First-principles data

Calculations on a (001) slab of Ir₂O₂F₃ (~11 Å thick, indexed on the ordered crystal's axes, outermost F replaced by Cl) with DFT-HSE06 (remark: doubtful) yield an E_vac − E_VBM of 7.16 eV.
Calculations on the (1 1 0) surface of Cs₂KRhCl₆ (Fm3̄m, #225) (t_film = 7.4 Å) with DFT-PBEsol yield an E_vac − E_VBM of 5.20 eV.
With DFT-r2SCAN, we obtain for Cd incorporated on the Tl sublattice in a sheet of CaTlI₃ (1 of 6 replaced) (remark: doubtful) an E_vac − E_VBM of 4.82 eV.
With HLE16, we obtain for a sheet of Sb4STe5 (C2/m) (2 layers) an E_vac − E_VBM of 6.04 eV.
Calculations on the (11-20) surface of Na4CdAs2 (R-3m) (7.7 Å film) with DFT-HSE06 yield an E_vac − E_VBM of 3.91 eV.
Calculations on the (112̄0) surface of Ti₃Pt₂NiSi₃ (P3m1, #156) (t_film = 8.1 Å) with DFT-r2SCAN yield an E_vac − E_VBM of 4.22 eV.
With DFT (LDA), we obtain for the (1 0 0) surface of Cs₂NbSeCl₅ (I4mm, #107) (t_film = 10.9 Å) an E_vac − E_VBM of 6.42 eV.
With HSE03, we obtain for the (0 1 0) surface of Cu₂CdGeS₃Se (Cm, #8) (t_film = 7.8 Å) an E_vac − E_VBM of 6.29 eV.
Calculations on the (1 0 1) surface of LiLuF₄ (I4₁/a, #88) (t_film = 9.2 Å) with DFT-r2SCAN yield an E_vac − E_VBM of 8.27 eV.
Calculations on the (11-20) surface of GaAl2N2P (P3m1) (5.0 Å film) with r2SCAN+D3(BJ) yield an E_vac − E_VBM of 5.29 eV.
With r2SCAN+D4, we obtain for an atomically thin sheet of UB₂O₆ (C2, #5) (number of layers: 1) an E_vac − E_VBM of 8.24 eV.
Calculations on the (112̄0) surface of Cs₂PbF₆ (P3̄m1, #164) (t_film = 12.8 Å) with HSEsol yield an E_vac − E_VBM of 9.45 eV.
Calculations on the (1 0 0) surface of Rb₂PdH₄ (I4/mmm, #139) (t_film = 12.0 Å) with r2SCAN+rVV10 yield an E_vac − E_VBM of 4.67 eV.
With DFT-HSE06, we obtain for the (1 0 0) surface of Ag₂GeS₂Se (Cmc2₁, #36) (t_film = 17.7 Å) an E_vac − E_VBM of 6.08 eV.
With HISS, we obtain for the (112̄0) surface of In₄P₂AsSb (P3m1, #156) (t_film = 6.4 Å) an E_vac − E_VBM of 5.68 eV.
Calculations on the (112̄0) surface of InAl₂PSb₂ (P3m1, #156) (t_film = 10.7 Å) with DFT-HSE06 yield an E_vac − E_VBM of 5.17 eV.